First-principles data

We ran PET-MAD-S 1.6 (machine-learned potential) on TiTaWCu in F-43m and found that its lowest zone-center optical phonon frequency (negative if imaginary) is 168.1 cm⁻¹. When MgZr2Rh3 in No. 123 is calculated with GGA-PBEsol, the lowest zone-center optical phonon frequency (negative if imaginary) is 82.51 cm⁻¹, the basal-plane resistivity due to electron-phonon scattering at 300 K is 24.58 uOhm cm, the phonon-induced electrical resistivity in the c direction at 300 K is 46.62 uOhm cm, the λ is 0.567 and the electron mean free path λ (300 K) is 6.947 nm. We ran bond-order (force field) on wurtzite CdTe in No. 186 (-1% uniaxial strain along [0001]) and found that its lowest zone-center optical phonon frequency (negative if imaginary) is 46.58 cm⁻¹. When HfRuRhIn in No. 216 is calculated with DFT-LDA, the lowest zone-center optical phonon frequency (negative if imaginary) is 156.1 cm⁻¹. When Cd5HgZn2Te8 in No. 156 is calculated with r2SCAN meta-GGA, the lowest zone-center optical phonon frequency (negative if imaginary) is 14.51 cm⁻¹, the average lattice thermal conductivity at 300 K is 1.855 W m⁻¹ K⁻¹, the lattice thermal conductivity κ⊥ (normal to c) at 300 K is 2.039 W m⁻¹ K⁻¹, the c-axis lattice thermal conductivity at 300 K is 1.488 W m⁻¹ K⁻¹ and the average lattice thermal conductivity of the isotopically pure crystal at 300 K is 1.878 W m⁻¹ K⁻¹. We ran GGA-PBEsol on Rb2ThAu2Te4 in No. 12 and found that its lowest zone-center optical phonon frequency (negative if imaginary) is 16.54 cm⁻¹. We ran PET-MAD-S 1.6 (machine-learned potential) on LiLaS2 in No. 160 and found that its lowest zone-center optical phonon frequency (negative if imaginary) is 92.44 cm⁻¹. We ran r2SCAN meta-GGA on Mg2SeTe in No. 122 (-2.4% biaxial strain in the (001) plane) and found that its lowest zone-center optical phonon frequency (negative if imaginary) is 63.34 cm⁻¹, its mean high-frequency relative permittivity is 4.686, its polarization-averaged long-wavelength refractive index is 2.165 and its birefringence Δn (ne − no) is 0.018.